{"compound": "trinickel silicide", "space_group": "Pm-3m", "system": "C bound to the Ni vacancy, C in 5-fold Ni coordination", "method": "PBEsol on rescaled r2SCAN geometries", "remark": "not checked against measurements", "binding energy of interstitial carbon to the vacancy excluding ZPE (positive for attraction) [eV]": 0.47, "zero-point-corrected vacancy binding energy E_bind of interstitial C (ZPE from r2SCAN, positive when binding is favorable) [eV]": 0.49}
{"compound": "slab model of the antipolar orthorhombic Pbca ZrO2 (001) surface (free-standing, 6 cation layers)", "system": "clean slab, indexed to a 10.1 × 5.3 × 5.1 Å bulk cell", "method": "r2SCAN+rVV10", "remark": "not checked against measurements", "γ_surf (mean of both faces) [J m⁻²]": 2.02, "relative energy with the bulk monoclinic (P21/c) phase set to zero [meV per cation]": 578.5, "parent-crystal ΔE vs. bulk monoclinic (P21/c) [meV per cation]": 21.0, "absolute difference in E_vac between the top and bottom surfaces [eV]": 0.00}
{"compound": "amorphous oxide of In and Ga in the atomic ratio 3:1", "system": "O atom (bonded to 4 In; 3.16 Å from the defect) at an O vacancy holding one H (charge +1; as H on metal; the missing O was bonded to 2 In and 1 Ga; nearest metals Ga at 1.8 Å, In at 2.6 Å, In at 2.6 Å, Ga at 2.9 Å and In at 3.6 Å)", "method": "LAK on r2SCAN geometries", "remark": "such values missed their lab check; a learned potential made the glass", "C_Q (e²qQ/h) of ¹⁷O [MHz]": -3.60}
{"compound": "amorphous In-Ga-Zn oxide (In:Ga:Zn = 1:1:2)", "system": "O atom (neighbours Zn at 1.87 Å (which has 4 O), Zn at 1.92 Å (4 O), In at 2.12 Å (5 O); 3.22 Å from the defect) at an O vacancy (charge +2; the missing O was bonded to 1 In, 1 Ga and 2 Zn; nearest metals Zn at 2.4 Å, Zn at 2.4 Å, Ga at 2.6 Å, Zn at 3.3 Å and Ga at 3.4 Å)", "method": "r2SCAN meta-GGA", "remark": "not checked against measurements; a learned potential made the glass; includes a lasting rearrangement of the glass; without the cell's charged background, about 0.2 eV higher per unit of positive charge; with the core hole its sign may differ", "initial-state O 1s core-level binding energy shift relative to the O average in the defect-free film [eV]": -0.70, "O 1s binding energy shift without final-state effects, relative to the same atom in the absence of the defect [eV]": -1.15}
{"compound": "reaction Ir(acac)(CO)2(g) + 1/2 BH3(g) → Ir(s) + 1/2 BH2OC(CH3)(CHC(CH3)(O))(g) + 2 CHCOH(g) + 1/2 CO2(g)", "system": "acac: acetylacetonate", "method": "rev-vdW-DF2", "remark": "this method missed its lab check, putting depositions too far uphill", "electronic energy change of the reaction, ΔE [eV]": 4.03, "reaction free energy at 200 °C with each gas at 1 bar [eV]": 2.73, "reaction free energy at 300 °C with each gas at 1 bar [eV]": 2.48, "reaction free energy at 400 °C with each gas at 1 bar [eV]": 2.22}
{"compound": "SiHF3* → SiF3* + H* on Co/Si-terminated CoSi(100)", "method": "RPBE//rev-vdW-DF2", "forward activation barrier from the adsorbed reactant [eV]": 0.18, "apparent activation barrier, referenced to the gas-phase reactant [eV]": -0.42}
{"compound": "free-standing GaTe monolayer with Sb at the Ga site", "method": "r2SCAN+rVV10", "remark": "a lower bound, as the guest's own compounds aren't counted; not checked against measurements", "neutral defect formation energy under Ga-rich conditions, with μ_Sb referenced to solid Sb [eV]": 1.99, "neutral defect formation energy under Te-rich conditions, with μ_Sb referenced to solid Sb [eV]": 1.27}
{"compound": "(110) face of bare tungsten", "system": "ordered monolayer of the alkyne C6H10 (R-C≡CH → RCC* + ½ H2, R = butyl), packing density 4.72 molecules/nm², 1 per supercell", "method": "BEEF-vdW on rev-vdW-DF2 geometries", "remark": "not checked against measurements", "per-molecule reaction energy ΔE_r (from the uncoated surface and gaseous reactant, ΔE_r < 0 favorable) [eV]": -3.45, "bare-substrate work function [eV]": 5.07}
{"compound": "surface reaction CHCCHCHCC(ads) + O(ads) → CCCHCHCC(ads) + OH(ads) on Mo(111)", "method": "optB88-vdW//rev-vdW-DF2", "remark": "not checked against measurements", "ΔE of reaction with adsorbates at infinite separation [eV]": 0.38}
{"compound": "elementary step *Al(CH3CH(CH2)CH3)(Me-amd) → *Al(Me-amd) + *CH3CH(CH2)CH3 over Al/Rh-terminated RhAl(110)", "system": "Me-amd: N,N'-dimethylacetamidinate", "method": "optB88-vdW//rev-vdW-DF2", "remark": "the same calculation in rev-vdW-DF2 missed its lab check", "forward activation barrier from the adsorbed reactant [eV]": 0.70}
{"compound": "diamond cubic Si", "space_group": "Fd-3m", "system": "Sn on Si's site next to a vacancy of Si, charge -1, spin 1/2, about C2h symmetry, nucleus: Si with 4 Si at 2.35 to 2.36 Å, 3.9 Å from the atom with the most spin, mean of 4 alike", "method": "r2SCAN on HSE06 geometries", "remark": "sensitive to the k-mesh", "atomic spin population (Voronoi partitioning) [electrons]": 0.017}
{"compound": "amorphous SiBCN with 8 at.% H (Si28B24N54C8H10 model)", "system": "reaction B-N + HF → B-F + H-N of one molecule with one B-N bond, one typical site, d(B–N) = 1.51 Å, attacked B bound to 2 N + 1 C, leaving N to 1 B + 2 Si, ∠(attacked–leaving–neighbor) = 124°, 140°", "method": "PBE0-D3(BJ) on r2SCAN+rVV10 geometries", "remark": "not checked against measurements; the glass is a bond-switching model; this glass's gap and easiest reactions may be those of defects", "encounter complex energy relative to the infinitely separated molecule and glass [eV]": 0.35}
{"compound": "gas-phase reaction Hf(CH3)2Cp2 + C6H5OH → Hf(OC6H5)(CH3)Cp2 + CH4", "system": "second reactant: a molecular model of a phenolic hydroxyl; surface modeled: an oxidised carbon mask, or a resist", "method": "ωB97X-D3(BJ)", "entropy of the singlet transition state relative to the separated reactants at 298 K and 1 bar [J/(mol K)]": -211.6, "ΔE_ZPE (singlet TS minus separated reactants) [kJ mol⁻¹]": 2.0}
{"compound": "the gas-phase reaction NCCHO → HCO + CN", "method": "ωB97M(2)//PBE0-D3(BJ)", "remark": "not checked against measurements", "heat of reaction, ΔH, at 298 K [kJ mol⁻¹]": 443.0}
{"compound": "bare (-111) surface of monoclinic HfO2", "system": "Cl atom (in Cl3Si; bonded to Si) of reacted SiCl4 (split into Cl3Si (on Hf and O) and Cl (on Hf)), coverage 0.76 × 10¹⁴ cm⁻²", "method": "HSE06 ΔSCF on r2SCAN+rVV10 geometries", "remark": "not checked against measurements; other products may be lower", "Cl 2p3/2 binding energy minus that of Cl bonded to Si in gaseous SiCl4 [eV]": -0.85}
{"compound": "an isolated pair of neutral Rb and Lu atoms", "system": "lowest electronic state found, spin-unrestricted", "method": "scalar-relativistic MP2", "remark": "unlike r2SCAN's", "net unpaired electron count at an internuclear distance of 1.2 Å": 2, "net unpaired electron count at an internuclear distance of 1.3 Å": 2, "net unpaired electron count at an internuclear distance of 1.4 Å": 2, "net unpaired electron count at an internuclear distance of 1.5 Å": 2}